Simulation summary

NaCl-type indium(II) telluride by revPBE (remark: the same as without the splitting, since it is a metal in revPBE) → highest phonon at Γ with LO-TO splitting 70.8 cm⁻¹
YBCO (Ba2YCu3O7) by PBE+D3 (remark: the same as without the splitting, since it is a metal in PBE+D3) → highest phonon at Γ with LO-TO splitting 576 cm⁻¹
calomel (dimercury dichloride) by HSEsol → highest phonon at Γ with LO-TO splitting 297 cm⁻¹
rock-salt lanthanum monosulphide [Fm-3m] by optB86b-vdW (remark: the same as without the splitting, since it is a metal in optB86b-vdW) → highest phonon at Γ with LO-TO splitting 265 cm⁻¹
Ba2CuTeO6 [C2/m] by r²SCAN (remark: with HSE06's ε∞) → highest phonon at Γ with LO-TO splitting 720 cm⁻¹
rock-salt potassium bromide by r²SCAN → highest phonon at Γ with LO-TO splitting 163 cm⁻¹, LO phonon at Γ 163 cm⁻¹; vs experiment: zone-centre LO phonon 168 cm⁻¹ (low-temperature value where available)
3C-carborundum [F-43m] by r²SCANh → highest phonon at Γ with LO-TO splitting 995 cm⁻¹, LO phonon at Γ 995 cm⁻¹; vs experiment: zone-centre LO phonon 971 cm⁻¹ (3C, single crystal, 298 K, Raman)
brucite (magnesium dihydroxide) by revPBE+D3 → highest phonon at Γ with LO-TO splitting 3767 cm⁻¹
TiS3 [P21/m] by HSE06+D3 → highest phonon at Γ with LO-TO splitting 589 cm⁻¹
spinel ZFO by PBE+D3 → highest phonon at Γ with LO-TO splitting 603 cm⁻¹
perovskite KMgF3 [Pm-3m] by PBE0 → highest phonon at Γ with LO-TO splitting 546 cm⁻¹
hausmannite (trimanganese tetroxide) by GGA-PBEsol → highest phonon at Γ with LO-TO splitting 619 cm⁻¹
perovskite rubidium cobalt trifluoride by revPBE → highest phonon at Γ with LO-TO splitting 381 cm⁻¹
Ruddlesden-Popper distrontium titanate by r²SCAN0 → highest phonon at Γ with LO-TO splitting 751 cm⁻¹
zircon-type lutetium vanadate [I4_1/amd] by PBE0 → highest phonon at Γ with LO-TO splitting 996 cm⁻¹
wurtzite aluminium nitride by r²SCAN+D4 → highest phonon at Γ with LO-TO splitting 932 cm⁻¹; vs experiment: zone-centre LO phonon 890 cm⁻¹ (hexagonal, single crystal, A1, infrared spectroscopy)
tetragonal BiOCl [P4/nmm] by r²SCAN+rVV10 → highest phonon at Γ with LO-TO splitting 542 cm⁻¹
rock-salt sodium bromide [Fm-3m] by BLYP → highest phonon at Γ with LO-TO splitting 186 cm⁻¹, LO phonon at Γ 186 cm⁻¹; vs experiment: zone-centre LO phonon 209 cm⁻¹ (infrared reflectivity oscillator fit)
cubic lead difluoride by r²SCAN+D4 → highest phonon at Γ with LO-TO splitting 323 cm⁻¹, LO phonon at Γ 323 cm⁻¹; vs experiment: zone-centre LO phonon 340 cm⁻¹ (fluorite, 100 K)
inverse spinel NFO [Imma] by HSEsol → highest phonon at Γ with LO-TO splitting 731 cm⁻¹
hcp Mg [P63/mmc] by r²SCAN, harmonic (remark: the same as without the splitting, since it has no polar mode) → highest phonon at Γ with LO-TO splitting 264 cm⁻¹
rock-salt strontium sulphide [Fm-3m] by HSEsol → highest phonon at Γ with LO-TO splitting 293 cm⁻¹, LO phonon at Γ 293 cm⁻¹; vs experiment: zone-centre LO phonon 284 cm⁻¹ (NaCl type)
perovskite YTiO3 [Pnma] by LDA (remark: the same as without the splitting, since it is a metal in LDA) → highest phonon at Γ with LO-TO splitting 589 cm⁻¹
osbornite (titanium mononitride) by HSE (remark: the same as without the splitting, since it is a metal in HSE06) → highest phonon at Γ with LO-TO splitting 550 cm⁻¹
rock-salt EuSe [Fm-3m] by revPBE+D3 (remark: the same as without the splitting, since it is a metal in revPBE+D3) → highest phonon at Γ with LO-TO splitting 151 cm⁻¹; vs experiment: zone-centre LO phonon 182 cm⁻¹ (cubic, 300 K, IR measurement)
disodium trititanate (Na2Ti3O7) [P2_1/m] by r²SCAN0 → highest phonon at Γ with LO-TO splitting 1005 cm⁻¹
strontium hexaferrite (SrFe12O19) by r²SCAN+D3 (remark: D3 may have made this false; with HSE06's ε∞) → highest phonon at Γ with LO-TO splitting 739 cm⁻¹
sulvanite Cu3VS4 [P-43m] by B3LYP → highest phonon at Γ with LO-TO splitting 458 cm⁻¹
MAX-phase V2GeC by r²SCAN+rVV10 (remark: the same as without the splitting, since it is a metal in r²SCAN+rVV10) → highest phonon at Γ with LO-TO splitting 671 cm⁻¹
covellite cupric sulfide [P6_3/mmc] by PBE+D3 (remark: the same as without the splitting, since it is a metal in PBE+D3) → highest phonon at Γ with LO-TO splitting 450 cm⁻¹
Ta3N5 [Cmcm] by GGA-PBE → highest phonon at Γ with LO-TO splitting 917 cm⁻¹
corundum-type Mg4Ta2O9 by HSE06+D3 → highest phonon at Γ with LO-TO splitting 847 cm⁻¹